Computed values

With HSE06 hybrid DFT, we obtain for As₂CuSr₂Zn in P6̄m2 a DOS near EF (about ±0.2 eV) of 0.370 states/eV per atom, a Hill shear modulus of 34.89 GPa, a Young's modulus E in the Hill approximation of 85.73 GPa, an elastic constant C11 of 119.0 GPa, an elastic constant C12 of 36.26 GPa and an elastic constant C13 of 24.11 GPa.
With HSE06 hybrid DFT, we obtain for Au₂BaSn₂ in P2₁/m (remark: doubtful) a DOS near EF (about ±0.2 eV) of 0.426 states/eV per atom.
Calculations on A15 trichromium silicide ((001) plane strained biaxially by -1.2%) with HSE06 hybrid DFT yield a DOS near EF (about ±0.2 eV) of 0.491 states/eV per atom, a strain energy Es of 6.420 meV atom⁻¹ and a mean in-plane normal stress in the tension-positive convention of -8.097 GPa.
Calculations on CaYSe2 in P4/mmm with DFT (PBEsol) yield a DOS near EF (about ±0.2 eV) of 0.307 states/eV per atom, a mean Fermi speed of 7.778 10⁵ m/s, a Hill shear modulus of 42.62 GPa, a Young's modulus E in the Hill approximation of 106.2 GPa, an elastic constant C11 of 122.9 GPa and an elastic constant C12 of 70.72 GPa.
With DFT-LDA, we obtain for PdSi₅W₄ in P4/mmm a DOS near EF (about ±0.2 eV) of 0.686 states/eV per atom.
Calculations on CoN in F-43m with HISS yield a DOS near EF (about ±0.2 eV) of 0.613 states/eV per atom and a mean Fermi speed of 5.688 10⁵ m/s.
Calculations on SnGe2C in R3m (+2% biaxial strain in the (0001) plane) with DFT (PBEsol) yield a DOS near EF (about ±0.2 eV) of 0.071 states/eV per atom, a strain energy Es of 9.619 meV atom⁻¹ and a mean in-plane normal stress in the tension-positive convention of 3.870 GPa.
Calculations on magnesium hydride (MgH₂) in Fm3̄m with HSE06 hybrid DFT yield a DOS near EF (about ±0.2 eV) of 0.044 states/eV per atom.
Calculations on C54 titanium digermanide ((100) plane strained biaxially by -1%) with r²SCAN+D3(BJ)-ATM yield a DOS near EF (about ±0.2 eV) of 0.316 states/eV per atom, a strain energy Es of 3.170 meV atom⁻¹ and a mean in-plane normal stress in the tension-positive convention of -3.358 GPa.
Calculations on AlB₄Mo in P6/mmm (uniaxial strain ε = -0.8% along [11̄00]) with r2SCAN meta-GGA yield a DOS near EF (about ±0.2 eV) of 0.368 states/eV per atom, a strain energy Es of 0.972 meV atom⁻¹ and a uniaxial stress σ (positive in tension) of -4.429 GPa.
Calculations on Se₄Sn₃Te₂ in P3̄m1 (under uniaxial strain of +1.6% in the [112̄0] direction, other dimensions fixed) with rVV10 yield a DOS near EF (about ±0.2 eV) of 0.381 states/eV per atom, a strain energy Es of 1.552 meV atom⁻¹ and a uniaxial stress σ (positive in tension) of 1.059 GPa.
Calculations on CoRu₅Ta₂ in I4/mmm (P = 6 GPa) with WC yield a DOS near EF (about ±0.2 eV) of 1.079 states/eV per atom.
With r2SCAN meta-GGA, we obtain for CuMoPt₂ in P4/mmm a DOS near EF (about ±0.2 eV) of 0.507 states/eV per atom and a mean Fermi speed of 5.627 10⁵ m/s.
With rMS-RPBEl, we obtain for Ga₂LaRu₂ in I4/mmm a DOS near EF (about ±0.2 eV) of 0.747 states/eV per atom.
With r²SCAN+SOC, we obtain for Mg₃Y in P6₃/mmc (with the lattice vectors of YAl₃) a DOS near EF (about ±0.2 eV) of 0.564 states/eV per atom.
With optB88-vdW, we obtain for AgGaMn₂Te₄ in I4̄2m (with the lattice vectors of AgZn₂GaTe₄) a DOS near EF (about ±0.2 eV) of 0.218 states/eV per atom, a spin polarization near EF of -17.80 % and a maximum atom-resolved spin moment of 4.144 Bohr magnetons.
With TM, we obtain for Zr2Al in I4/mcm a DOS near EF (about ±0.2 eV) of 1.153 states/eV per atom.
With r2SCAN meta-GGA, we obtain for Se₅SnZn₄ in I4/mmm (with the lattice vectors of Cd₄SnSe₅) a DOS near EF (about ±0.2 eV) of 0.180 states/eV per atom.
With r2SCAN meta-GGA, we obtain for Hf2Ti2CN3 in P-3m1 a DOS near EF (about ±0.2 eV) of 0.291 states/eV per atom.
With DFT (PBEsol), we obtain for Al₃Si₂Y₃Zn in P6̄2m a DOS near EF (about ±0.2 eV) of 0.410 states/eV per atom, a Hill shear modulus of 57.53 GPa, a Young's modulus E in the Hill approximation of 142.3 GPa, an elastic constant C11 of 149.6 GPa, an elastic constant C12 of 56.62 GPa and an elastic constant C13 of 60.76 GPa.
Calculations on NbHfC in P3m1 with HSE06 hybrid DFT yield a DOS near EF (about ±0.2 eV) of 0.824 states/eV per atom and a mean Fermi speed of 3.266 10⁵ m/s.
Calculations on AuZn5 in P-62m (at 5 GPa) with HSE06 hybrid DFT yield a DOS near EF (about ±0.2 eV) of 0.137 states/eV per atom.
With rSCAN, we obtain for Hf2C in P-31m a DOS near EF (about ±0.2 eV) of 0.800 states/eV per atom.
Calculations on AuCa₂Pt in Amm2 with MVS yield a DOS near EF (about ±0.2 eV) of 0.352 states/eV per atom and a mean Fermi speed of 6.423 10⁵ m/s.